{"compound": "Au9Pt3La", "space_group": "C2/m, No. 12", "method": "DFT-r2SCAN", "nearest-neighbour bond length d(Pt–Au) [angstrom]": 2.71, "nearest-neighbour Au–Au distance [angstrom]": 2.72, "nearest-neighbour bond length d(La–Au) [angstrom]": 3.15}
{"compound": "Pd6ZnSb", "space_group": "P4/mmm", "method": "DFT-r2SCAN", "nearest-neighbour Pd–Pd distance [angstrom]": 2.74, "nearest-neighbour bond length d(Pd–Zn) [angstrom]": 2.74, "nearest-neighbour bond length d(Pd–Sb) [angstrom]": 2.81}
{"compound": "CeS2I2", "space_group": "P-1, No. 2", "method": "r2SCAN+rVV10", "nearest-neighbour S–S distance [angstrom]": 2.05, "nearest-neighbour bond length d(Ce–S) [angstrom]": 2.78, "nearest-neighbour bond length d(Ce–I) [angstrom]": 3.11}
{"compound": "Mg2Ni3In", "space_group": "P63/mmc", "method": "DFT-r2SCAN", "nearest-neighbour Ni–Ni distance [angstrom]": 2.36, "nearest-neighbour bond length d(Ni–In) [angstrom]": 2.54, "nearest-neighbour Mg–Mg distance [angstrom]": 2.86}
{"compound": "WCrGaO6", "space_group": "P42nm, No. 102", "method": "r2SCAN+U", "nearest-neighbour bond length d(W–O) [angstrom]": 1.90, "nearest-neighbour bond length d(Ga–O) [angstrom]": 1.95, "nearest-neighbour bond length d(Cr–O) [angstrom]": 1.97}
{"compound": "Mg2K2CsF7", "space_group": "I4/mmm, No. 139", "method": "DFT-r2SCAN", "nearest-neighbour bond length d(Mg–F) [angstrom]": 1.97, "nearest-neighbour bond length d(K–F) [angstrom]": 2.61, "nearest-neighbour bond length d(Cs–F) [angstrom]": 2.88}
{"compound": "Ag2BaSiSe2S2", "space_group": "C2, No. 5", "method": "r2SCAN+rVV10", "nearest-neighbour bond length d(Si–S) [angstrom]": 2.12, "nearest-neighbour bond length d(Si–Se) [angstrom]": 2.28, "nearest-neighbour bond length d(Ag–S) [angstrom]": 2.53, "nearest-neighbour bond length d(Ag–Se) [angstrom]": 2.56, "nearest-neighbour bond length d(Ba–S) [angstrom]": 3.28}
{"compound": "Ga3RuHf2", "space_group": "P63/mmc, No. 194", "method": "DFT-r2SCAN", "nearest-neighbour Ga–Ga distance [angstrom]": 2.56, "nearest-neighbour bond length d(Ru–Ga) [angstrom]": 2.59, "nearest-neighbour bond length d(Hf–Ga) [angstrom]": 2.97}
{"compound": "InTa4C3", "space_group": "P63/mmc, No. 194", "method": "DFT-r2SCAN", "nearest-neighbour bond length d(Ta–C) [angstrom]": 2.16, "nearest-neighbour bond length d(Ta–In) [angstrom]": 3.04}
{"compound": "PtIrLa2", "space_group": "P-3m1, No. 164", "method": "DFT-r2SCAN", "nearest-neighbour bond length d(Ir–Pt) [angstrom]": 2.86, "nearest-neighbour bond length d(La–Ir) [angstrom]": 2.97}
{"compound": "ordered NaI0.5Cl0.5", "space_group": "R-3m, No. 166", "method": "r2SCAN+rVV10", "nearest-neighbour bond length d(Na–Cl) [angstrom]": 2.88, "nearest-neighbour bond length d(Na–I) [angstrom]": 3.13}
{"compound": "Al2Ga2Nd", "space_group": "I4/mmm, No. 139", "method": "DFT-r2SCAN", "nearest-neighbour Ga–Ga distance [angstrom]": 2.49, "nearest-neighbour bond length d(Ga–Al) [angstrom]": 2.60, "nearest-neighbour bond length d(Nd–Ga) [angstrom]": 3.22}
{"compound": "TiRh4Al3", "space_group": "P4/mmm", "method": "DFT-r2SCAN", "nearest-neighbour bond length d(Rh–Al) [angstrom]": 2.59, "nearest-neighbour bond length d(Ti–Rh) [angstrom]": 2.62}
{"compound": "Cs2LiPaSe4", "space_group": "P2/m", "method": "r2SCAN+rVV10", "nearest-neighbour bond length d(Pa–Se) [angstrom]": 2.69, "nearest-neighbour bond length d(Li–Se) [angstrom]": 2.83, "nearest-neighbour bond length d(Cs–Se) [angstrom]": 3.52}
{"compound": "NiCoSr", "space_group": "Imma, No. 74", "method": "DFT-r2SCAN", "nearest-neighbour Co–Co distance [angstrom]": 2.50, "nearest-neighbour bond length d(Co–Ni) [angstrom]": 2.66, "nearest-neighbour bond length d(Sr–Ni) [angstrom]": 3.00}
{"compound": "Rb2NaNpCl6", "space_group": "P21/c", "method": "r2SCAN+U", "nearest-neighbour bond length d(Np–Cl) [angstrom]": 2.74, "nearest-neighbour bond length d(Na–Cl) [angstrom]": 2.77, "nearest-neighbour bond length d(Rb–Cl) [angstrom]": 3.32}